Computed values

According to PBE, HfNbVTiO8 (No. 47) (remark: doubtful: it includes the strain energy of another functional's geometry) has an E_mix (ref. HfNb2TiO8 and HfV2TiO8, both Pmmm) of -39.03 meV/atom.